Task: estimate the transition-state theory on r2SCAN+rVV10 result for the reaction O-SiH(NMe2)2* + OH → O-SiH(NMe2)(OH)* + NMe2 (ligand's substitution by a radical; following O-H* + SiH(NMe2)3 → O-SiH(NMe2)2* + HNMe2; the grafted Si is bonded to one O of the surface) on hydroxylated α-cristobalite SiO₂(101) (single silanols, 4.9 OH/nm²) (1.63 nm² cell) (remark: not checked against measurements; a higher saddle may lie on the way; an electron probably moves, or a bond changes, on adsorption; the products lie above the transition state; the surface has already gained unpaired spins).
Answer: log10(k_f/s⁻¹) at 100 °C starting from the adsorbed pre-reaction complex 10.3, log10(k_f/s⁻¹) at 200 °C starting from the adsorbed pre-reaction complex 10.9, log10(k_f/s⁻¹) at 300 °C starting from the adsorbed pre-reaction complex 11.3 and log10(k_f/s⁻¹) at 400 °C starting from the adsorbed pre-reaction complex 11.6